Crystal, Case, Theory, Remark, "Initial-state C 1s binding energy shift due to the defect, for a single atom 0.0 Å from the defect centre [eV]", Average initial-state Si 2p BE shift due to the defect for 3 atoms 2.0 Å from its center [eV], Average initial-state C 1s BE shift due to the defect for 3 atoms 2.6 Å from its center [eV], "Initial-state O 1s binding energy shift due to the defect, for a single atom 3.2 Å from the defect centre [eV]", Average initial-state O 1s BE shift due to the defect for 2 atoms 3.3 Å from its center [eV], "Initial-state O 1s binding energy shift due to the defect, for a single atom 3.4 Å from the defect centre [eV]"
"SiO2/4H-SiC (polar faces, model 3)", "C dangling bond (backed by three Si, a C adatom on the hollow site) (charge 0; spin moment 1 μB; 0.4 Å into the amorphous SiO2 from the interface at the Si face (0001) of 4H-SiC; nearest its centre are C at 0.0 Å, Si at 2.0 Å and Si at 2.0 Å) in a stack", PBEsol on HSE06 geometries, atoms' shifts narrowly missed their lab check; one small model of the interface, 0.68, 0.02, 0.13, -0.04, -0.03, -0.11